formula, symmetry, case, functional, mean density of states in a window of roughly ±0.4 eV centred on E_F [states/eV per atom]
HfZrW2V4Ge4, I4mm, -, vdW-DF3-opt2, 0.615
intermetallic AlCd, "P-3m1, #164", 2 + 2 superlattice, DFT-r2SCAN, 0.331
ZrTi3N2, Imma, at 8 GPa, DFT (LDA), 0.539
S6Te2TiW3, "P3m1, #156", -, r2SCAN+rVV10, 0.172